Formula	System	Method	Result
gaseous Mg(tBu)2	name: bis(tert-butyl)magnesium	ωB97X-D3(BJ)	Hirshfeld charge on the Mg atom 0.64 e; Hirshfeld charge on each tert-butyl ligand -0.32 e
gaseous MgCp(vinyl)	name: (cyclopentadienyl)(vinyl)magnesium	ωB97X-D3(BJ)	Hirshfeld charge on the Mg atom 0.54 e; Hirshfeld charge on the cyclopentadienyl ligand -0.21 e; Hirshfeld charge on the vinyl ligand -0.33 e